r2SCAN predicts that tetragonal TlAuGeTe₃ (I422) has a bulk modulus B of 19 GPa.
r2SCAN predicts that orthorhombic LaLuWB₆ (Pbam) has a bulk modulus B of 201 GPa.